First-principles data

According to PBEsol, Fe₂Mn₃Pt in P3̄m1 (-3.6% (0001) biaxial strain) has a density of states within about 0.2 eV of the Fermi level of 0.904 states/eV per atom, a spin polarisation near the Fermi level of 66.10 %, a largest spin moment on one atom of 2.503 μB and a mean in-plane stress, positive in tension of -18.79 GPa.

At the PBEsol level, CoPtV₂Si₄ in Pm shows a density of 7.463 g/cm³, a mean distance to the nearest neighbour of 2.373 Å, a lattice constant a of 5.829 Å, a lattice constant b of 2.806 Å, a lattice constant c of 6.374 Å and a β of the conventional cell of 91.72 °.

At the r2SCAN level, ScAgSe₂ in P3̄m1 (+1.5% (101̄0) biaxial strain) (remark: doubtful) shows a mean electron mass of 0.55 electron masses.

At the LAK level, HfTa2Si2 in P4/mbm shows a density of states within about 0.2 eV of the Fermi level of 0.189 states/eV per atom.

At the HSE06 level, Sc3GeN2 in P63/mmc (at 6 GPa) shows a density of states within about 0.4 eV of the Fermi level of 0.146 states/eV per atom.

At the PBEsol+DMFT level, NiVO₄ in Imma (+2.4% (001) biaxial strain) shows a computed band gap of 0.00 eV.

At the rev-vdW-DF2 level, H₃S₂ in P1 shows a lattice constant b of 5.697 Å, a lattice constant c of 6.926 Å, a density of 1.506 g/cm³ and a mean distance to the nearest neighbour of 1.363 Å.

According to TM, Cu₂TeSe₆ in P3̄1m (keeping the Pd₂TeSe₆ lattice) (remark: doubtful) has a density of states within about 0.2 eV of the Fermi level of 0.643 states/eV per atom.

At the r2SCAN level, C₁₄H₂₄N₂NiO₁₅P₄ in C2/c (+1% (001) biaxial strain) shows a net moment of 0.03 μB per atom.

According to r2SCAN, ordered Cs₀.₅K₀.₅O in C2/c has an energy of formation of -1.17 eV per atom.

According to PBEsol, Ta4Pt5Pd in P4/mmm (+4.5% uniaxial strain along [100], other dimensions held) (remark: doubtful) has an energy relative to the unstrained cell of 35.92 meV/atom.

According to SevenNet-0 (machine-learned potential), Y₂Hf₂Rh₃ in R3̄m has a bulk modulus of 83 GPa.

According to LDA, La₂Mn₄RhB₄ in Fmmm has a net moment of 0.46 μB per atom.

According to optPBE-vdW, GdMn2Si2 in I4/mmm has a density of states within about 0.2 eV of the Fermi level of 0.597 states/eV per atom, a spin polarisation near the Fermi level of -16.09 % and a largest spin moment on one atom of 6.743 μB.

At the LDA level, CsSe3 in P-1 (+0.8% uniaxial strain along [001]) shows a mean electron mass of 0.96 electron masses.

According to r2SCAN, NiPt₂Cu₃ in Pmmm has a volume of 12.7 Å³ per atom.

At the PBEsol level, Zn₂Al₃GaTe₈ in C2 shows a volume of 29.8 Å³ per atom.

At the DD-PBE0 level, HgGaCl₄ in P1̄ (+2.4% [100] uniaxial strain, lateral dimensions fixed) shows a computed band gap of 5.12 eV.

At the mBJ level, C2HgN2 in I-42d (at 6 GPa) shows a computed smallest direct gap of 5.462 eV.

At the HISS level, Mo₃Pd in Pm3̄n (keeping the Nb₃Pd lattice) shows a computed band gap of 0.00 eV.

According to HSEsol, MoPd₂Ag in P4/mmm (external pressure of 16 GPa) has a computed band gap of 0.00 eV.

According to HSE06, tin(II) diphosphate in P2₁/c (keeping the Cu₂P₂O₇ lattice) has a computed smallest direct gap of 3.452 eV.

At the PBEsol level, Mn₂FeSn₃ in Cmmm shows a bulk modulus of 126 GPa.

According to HSE06, Ga₆N₂P₃As in Cm has a computed smallest direct gap of 0.373 eV.